DFT results

Formula & Space group & Functional & Average volume per atom [A^3/atom] \\
\hline
Ti4AsSe5 & C2/m & r2SCAN & 20.5 \\